First-principles data

Crystal & Symmetry & Case & Theory & Result \\
\hline
corundum (alumina) & - & complex of an oxygen monovacancy and lanthanum replacing aluminum, charge -1, spin 1/2, about C1 symmetry, nucleus: Al with 5 O at 1.82 to 2.06 Å, 2.76 Å from the atom with the most spin & hybrid DFT (HSE06) & quadrupole coupling constant CQ(²⁷Al) -11.3 MHz; η_EFG 0.36; Voronoi atomic spin population ρ 0.294 electrons; integrated s spin density inside the atomic PAW sphere 0.068 electrons; net p-electron spin within the atom's projector augmented-wave sphere 0.066 electrons; d-orbital spin population in the atom's PAW sphere 0.018 electrons \\
wurtzite AlN & P63mc & Si on Al's site next to Ti on Al's site, charge -1, spin 3/2, about C1 symmetry, nucleus: Al with 4 N at 1.82 to 1.91 Å, 3.32 Å from the atom with the most spin & DD-PBE0 on HSE06 geometries & quadrupole coupling constant CQ(²⁷Al) -6.23 MHz; Voronoi atomic spin population ρ 0.013 electrons \\